Simulation summary

Within optB88-vdW, a (11-20) slab of Si2CGe (space group P63mc, No. 186) (8.6 Å thick film) is found to have a valence band maximum below the vacuum level of 4.5 eV.
Within rSCAN, a sheet of 2H-WTe2 (space group P63/mmc) (2 layers) is found to have a valence band maximum below the vacuum level of 4.8 eV.
Within revPBE+D3(BJ), a 2D sheet of BiSbSe3 (space group C2/m, No. 12) (layer number N = 1) is found to have a valence band maximum below the vacuum level of 5.6 eV.
Within GGA-PBEsol, a (001) slab of rock-salt MgS (space group Fm-3m, No. 225) (5.2 Å thick film) is found to have a valence band maximum below the vacuum level of 5.8 eV.
Within r2SCAN+D3(BJ), a 2D sheet of Ga3P3H2 (space group R3m, No. 160) (2-layer) (remark: doubtful) is found to have a valence band maximum below the vacuum level of 2.7 eV.
Within GGA-PBE, a (100) slab of KLaTi2O6 (space group I-42m, No. 121) (5.5 Å thick film) is found to have a valence band maximum below the vacuum level of 5.0 eV.
Within r²SCAN, a (11-20) slab of Al3InAsSb3 (space group R3m, No. 160) (4.3 Å thick film) is found to have a valence band maximum below the vacuum level of 4.4 eV.
A (111) slab of antifluorite Na2Te (8.4 Å thick film) was studied in rSCAN, where its valence band maximum below the vacuum level equals 4.4 eV.
A slab model of the (110) surface of InN (t ≈ 11 Å, outermost In atoms replaced with Al) was studied in PBE0@PBE, where its valence band maximum below the vacuum level equals 6.5 eV.
Within HSE06+D3(BJ), a (11-20) slab of MgGeN2 (space group P3m1, No. 156) (9.6 Å thick film) is found to have a valence band maximum below the vacuum level of 5.6 eV.
Within PW91, a (110) slab of CdZnTe2 (space group I-42d, No. 122) (11.1 Å thick film) is found to have a valence band maximum below the vacuum level of 5.2 eV.
A (010) slab of orthorhombic BaF2 (space group Pnma, No. 62) (6.2 Å thick film) was studied in GGA-PBEsol, where its valence band maximum below the vacuum level equals 6.3 eV.
Within LDA, a (101) slab of Bi2O2Se (space group I4/mmm, No. 139) (7.3 Å thick film) is found to have a valence band maximum below the vacuum level of 5.0 eV. Measurements on Bi2O2Se (I4/mmm) find an ionisation energy of 5.1 eV (n-type, valence band level).
Within HSE06@PBE, a (100) slab of GaAlN2 (space group Pmn21, No. 31) (9.4 Å thick film) is found to have a valence band maximum below the vacuum level of 6.8 eV.
Within LDA, the (100) surface of SrHfO3 (space group Pnma) (5.8 Å film) is found to have a valence band maximum below the vacuum level of 5.0 eV.
Within GGA-PBE, a (0001) slab of hexagonal Na3Bi (space group P63/mmc, No. 194) (14.4 Å thick film) is found to have a valence band maximum below the vacuum level of 2.8 eV.
Within HSE06@PBE, a 2D sheet of BN (space group P-6m2, No. 187) (3-layer) is found to have a valence band maximum below the vacuum level of 6.6 eV.
Within LDA, a (110) slab of orthorhombic tridymite (SiO2) (space group C2221, No. 20) (13.1 Å thick film) is found to have a valence band maximum below the vacuum level of 6.7 eV. As measured, SiO2 (amorphous) has an ionisation energy of 9.4 eV.
A (11-20) slab of TlGaPAs (space group R3m, No. 160) (4.1 Å thick film) was studied in HSE06, where its valence band maximum below the vacuum level equals 5.5 eV.
Within LDA, a slab model of the (110) surface of CdSe (t ≈ 9 Å, outermost Se atoms replaced with S) is found to have a valence band maximum below the vacuum level of 6.1 eV.
A (11-20) slab of Cd2PI (space group R3m, No. 160) (8.7 Å thick film) was studied in PBE+D3, where its valence band maximum below the vacuum level equals 5.2 eV.
A 2D sheet of Ga2TeSe (space group P-3m1, No. 164) (2-layer) was studied in MS2, where its valence band maximum below the vacuum level equals 5.2 eV.
A (11-20) slab of ilmenite MgTiO3 (5.1 Å thick film) was studied in LDA+U, where its valence band maximum below the vacuum level equals 6.9 eV.
A slab model of the (100) surface of ThAgPO (~8 Å thick, indexed on the ordered crystal's axes, outermost Th replaced by Hf) was studied in GGA-PBEsol, where its valence band maximum below the vacuum level equals 4.0 eV.